Simulation summary

orthorhombic Y<sub>5</sub>Si<sub>2</sub>Te<sub>2</sub> [Cmce, orthorhombic]; r2SCAN+rVV10; number of electrons in occupied 5p states per Te atom: 4.5; occupied Te 5p band center relative to the Fermi level: -4.34 eV
trigonal Ca<sub>2</sub>Au<sub>6</sub>Sn [P-3m1, trigonal]; r2SCAN meta-GGA; optical absorption per unit volume of a small spherical particle in water between 400 and 700 nm: 23 μm²/μm³; optical absorption per unit volume of a small spherical particle in water between 700 and 1350 nm: 3.5 μm²/μm³